| Crystal | Symmetry | Functional | Average DOS within approximately ±0.2 eV of the Fermi level [states/eV per atom] |
|---|---|---|---|
| Nb-Ni-Pt compound NbNiPt | C2/c | AM05 | 0.714 |